Calculated properties

Rb3Gd(BO3)2 in P-3m1 by r2SCAN -> effective density of valence states at 300 K 2.1e+20 per cm³, distance to the next valence band of its spin 0.13 eV, distance to the valence top of the other spin 0.00 eV
NaAg5F6 in C2/m by r2SCAN -> electron mass (at 3° from a) 0.47 m_e, electron mass (at 3° from the normal to the ab plane) 0.50 m_e, electron mass (along b) 0.51 m_e